[PET-MAD-S 1.6 (machine-learned potential)] F6WY in Fm-3m (remark: without LO-TO splitting): highest phonon wavenumber at q = 0 (without LO–TO splitting) = 590 1/cm
[DFT (PBEsol)] Ge3P4 in P-43m: V/N = 20 Å³ per atom
[r2SCAN+D3(BJ)] α-carbon monoxide, uniaxial [001] strain of -3.6%: median photon energy of the optical transitions = 10.91 eV, σ (uniaxial, tension positive) = -0.064 GPa
[HLE17] NbV5 in P-3m1, -1% uniaxial strain along [0001]: near-Fermi-level density of states (DOS, window half-width ≈ 0.2 eV) = 1.893 states/eV per atom